DFT results

We ran r2SCAN meta-GGA on Ta2NbFe8Ga in P3m1 and found that its magnetisation is 1.17 T and its spin polarisation at Fermi level is 19 %.